DFT results

According to r2SCAN+rVV10, initially bare monoclinic WO3(001), after replacing 2.8 O per nm² by 2 F each (1.08 nm² cell) (remark: from a provisional projection) has a mean ICOHP of the intact W–O back bonds before modification, for surface W bonded to 1 F of the added atoms of -6.81 eV and a final-state average ICOHP of the unbroken back bonds to O of surface W atoms having 1 added F neighbors of -7.00 eV.